First-principles data

r2SCAN+rVV10 predicts that H_{i}[0] in Mn2RhSe4 (P1) (35-atom host supercell, chemical potentials taken from the elemental phases) (remark: doubtful: it includes the strain energy of another functional's geometry) has a defect formation enthalpy ΔHf of 0.7 eV.